Computed values

Compound; Symmetry; System; Method; Result
HfZrSi2O8; I-4m2; neutral hafnium-on-silicon antisite defect (site 2 of 2), 36 atoms per supercell, pure elements as reference; SevenNet-0 (machine-learned potential); formation energy E_f 0.94 eV
InGaO3; Cm; neutral In vacancy (6-fold site), 30-atom cell; DFT-PBEsol; "total spin magnetic moment of the cell 3 μB; highest spin magnetic moment among all atomic sites 0.503 μB"